Calculated properties

Calculations on Ce replacing Y (Ce_Y) in Cs2AgYCl6 (Fm-3m) (substituted fraction x = 1/4) with hybrid DFT (HSE06) (remark: doubtful) yield a theoretical largest eigenvalue gap in the neighborhood of the Fermi level of 4.691 eV. Calculations on neutral Sn on the S site (Sn_S) (next to 2 Sn and 1 Zr) in ZrSnS4 (Imma) (24 atoms/cell) with MS2 yield a theoretical largest eigenvalue gap in the neighborhood of the Fermi level of 0.710 eV and a theoretical ε(lowest unoccupied) − ε(highest occupied) of 0.710 eV. Calculations on neutral Ge on the Si site (Ge_Si) in Co4GeSi3 (R3) (32 atoms per supercell, pure elements as reference) with DFT (r2SCAN) yield an E_form of 0.97 eV. Calculations on CrGeTe2 (Pnnm) with DFT-PBEsol yield a formation enthalpy of 0.05 eV atom⁻¹. With PBE+D4, we obtain for the (100) surface plane of CsRbGa2S4 (C2) (film thickness 7.1 Å) an E_vac − E_VBM of 4.48 eV. With hybrid DFT (HSE06), we obtain for Ga substituting for Sn (next to 6 Se) in a sheet of Sn2Se3S (1 in 12) a theoretical ε(lowest unoccupied) − ε(highest occupied) of 0.162 eV and a max. atomic spin moment m_s of 0.062 μ_B. With PET-OMat-S (machine-learned potential), we obtain for the (010) surface plane of Ga3AlAs4 (Cm) (film thickness 10.2 Å) a surface energy of 0.52 J m⁻². As measured, Mn2P (P-62m) has a = 6.081, c = 3.46 Å (Fe2P type). Calculations on Mn2P (P-62m) with DFT-PBE yield a unit-cell parameter a of 6.073 Å and a unit-cell parameter c of 3.258 Å. Calculations on the (010) surface of GaB2N2As (Cm) (9.1 Å film) with PBE0@PBE (remark: doubtful: the cells may differ in a second way, such as a distortion that only some of them made, so their differences needn't come from the stated change) yield a theoretical energy band gap of 2.78 eV. Calculations on Ga substituting for Zn (site 2 of 5) in Zn5S3Se2 (R3m) (20% Ga) with DFT-PBEsol yield a unit-cell parameter a of 3.961 Å, a unit-cell parameter c of 46.95 Å, an average of the 4 shortest interatomic distances from the doping site of 2.413 Å and a relative change in volume per atom of 3.823 %. Calculations on a neutral Li interstitial in NbWSe4 (Pmmn) (24-atom cell, from the pure elements) with PBE+D3(BJ) yield an E_form of -1.75 eV. With DFT-PBE, we obtain for a neutral Ir vacancy in IrCuAl4 (I422) (24-atom cell) an electronic DOS in a window of about ±0.4 eV centered on the Fermi energy of 0.400 states/eV per atom. With DFT (r2SCAN), we obtain for C replacing N (C_N) (next to 3 Mo and 3 Nb) in TiNb2MoN4 (P-3m1) (x_C = 25%) an electronic DOS in a window of about ±0.4 eV centered on the Fermi energy of 0.432 states/eV per atom. Calculations on In5P4As (I-4m2) with MACE-MPA-0+D3(BJ) (machine-learned potential) yield a volume per atom of 26.5 Å³ per atom. With DFT-PBE, we obtain for Ta substituting for Zr (site 2 of 2) in HfZr3O8 (P-4m2) (16.7% Ta) a unit-cell parameter a of 3.614 Å, a unit-cell parameter c of 10.48 Å, an average of the 4 shortest interatomic distances from the doping site of 1.981 Å and a relative change in volume per atom of -0.468 %. With HSE06@PBE, we obtain for the (001) surface plane of YNbO4 (P2/c) (film thickness 7.9 Å) an E_vac − E_CBM of 2.80 eV.